Computed values

Compound  Symmetry  Theory  Formation energy [eV per atom]
tetragonal LaYRu<sub>2</sub>Si<sub>2</sub>  P4mm  DFT (r2SCAN)  -0.85
monoclinic Sn<sub>4</sub>As<sub>3</sub>Se  C2/m  r²SCAN+rVV10  -0.16
orthorhombic Rb<sub>2</sub>Pd<sub>3</sub>S<sub>4</sub>  Fddd  DFT (r2SCAN)  -0.86
monoclinic V<sub>2</sub>Pd<sub>5</sub>Pt<sub>5</sub>  C2/m  DFT (r2SCAN)  -0.34
tetragonal SrPd<sub>3</sub>Ga<sub>4</sub>  P4/mmm  DFT (r2SCAN)  -0.60
tetragonal PuPd<sub>6</sub>Hg  P4/mmm  DFT (r2SCAN)  -0.47
C11H13FN2O5  P-1  r²SCAN+rVV10  -0.41
NaLiMnO3  C2/m  r²SCAN+U  -2.02
orthorhombic CsTlSn<sub>2</sub>F<sub>6</sub>  Amm2  r²SCAN+rVV10  -2.48
tetragonal Y<sub>2</sub>Cu<sub>4</sub>AlGe<sub>3</sub>  P-4m2  DFT (r2SCAN)  -0.55
monoclinic Y<sub>4</sub>PtInGe<sub>4</sub>  C2/m  DFT (r2SCAN)  -0.97
tetragonal Mg<sub>2</sub>AgAu<sub>9</sub>  P4/mmm  DFT (r2SCAN)  -0.28